Computed values

Task: estimate the DFT (PBEsol) result for VNbLu2O8 (C2) (at 4.5 gigapascals).
Answer: strong optical absorption onset E_onset at 10 μm⁻¹ 3.076 eV, reflectance R at λ = 589 nm 20.32 %, index of refraction n for 589 nm light 2.642, Im(ñ) at 589 nm 0.000 and index of refraction n for 193 nm light 2.238

Q: What does r2SCAN meta-GGA give for ordered Hf0.25Ti0.75Ge (Pmmm) (in the HfTi3Si4 lattice)?
A: The avg. NN distance r_NN is 2.641 Å and the ⟨d_NN⟩ (Ge site, 12-fold coordination) is 2.790 Å.

Q: What does HSE06+D3 give for CO2 (Pa-3) (at 4 gigapascals)?
A: The calculated energy band gap is 8.95 eV.

Q: What does PET-OMat-S (machine-learned potential) give for MgPd3 (Pmmn)?
A: The average volume per atom is 15.7 Å³/atom.